amorphous In2O3, In atom (neighbours O at 2.08, 2.11, 2.11, 2.15 and 2.21 Å; nearest metal In at 3.12 Å; 2.4 Å from the defect) at interstitial H (charge +1; as a hydroxyl; nearest metals In at 2.4 Å, In at 2.4 Å, In at 2.8 Å, In at 2.9 Å and In at 3.3 Å) | DFT (r2SCAN) (remark: such values missed their lab check, which had only other elements; a learned potential made the glass) | quadrupole coupling constant C_Q of ¹¹⁵In: 272 MHz | quadrupolar asymmetry: 0.54
amorphous mixed oxide of indium, gallium and zinc in the atomic proportions 1:1:2, In atom (bonded to 6 O; 2.61 Å from the defect) at interstitial H (charge +1; as a hydroxyl; nearest metals Zn at 2.6 Å, In at 2.6 Å, In at 2.8 Å, Zn at 2.8 Å and Ga at 3.0 Å) | HSE06 on r2SCAN geometries (remark: such values missed their lab check, which had only other elements; a learned potential made the glass) | quadrupole coupling constant C_Q of ¹¹⁵In: 134 MHz